We ran DFT (PBE) on W2MnFe (P4/mmm) (remark: without LO-TO splitting) and found that its highest phonon wavenumber at q = 0 (without LO–TO splitting) is 183 cm^-1.